Formula	Symmetry	Method	Result
trigonal Na2PtCuSn2	P3m1	r2SCAN	modulus of rigidity (G) 26 GPa; Young's modulus 65 GPa
triclinic Ba16HfOsW6O40(111) slab	P1	r2SCAN	γ_surf 0.56 J/m²